[DFT-r2SCAN] La5YC3Se3 [Cm] (remark: doubtful): mh* (harmonic average over directions) = 1.482 mₑ
[optB88-vdW] BPd4Pt2 [No. 70], neutral V_Pt, 28-site supercell, all Δμ = 0 relative to the elemental phases (remark: doubtful: it includes the strain energy of another functional's geometry): defect formation enthalpy ΔHf = 1.16 eV